* monoclinic ordered AlP0.5As0.5 (No. 8): DFT (PBE) orientationally averaged effective hole mass (harmonic average) 0.290 mₑ, G_Hill 43.37 GPa, isotropic Young's modulus in the Voigt–Reuss–Hill (VRH) scheme 109.0 GPa, isotropic Poisson ratio (VRH) 0.257, Vickers hardness (empirical model) 6.549 GPa
* monoclinic IrNi3Ge2Si2 (No. 6), +3% biaxial strain in the (001) plane, other dimensions held: revPBE electronic DOS in a window of about ±0.2 eV centered on the Fermi energy 0.329 states/eV per atom, strain energy E_s 24.80 meV atom⁻¹, mean in-plane stress σ_∥ (positive = tensile) 9.003 GPa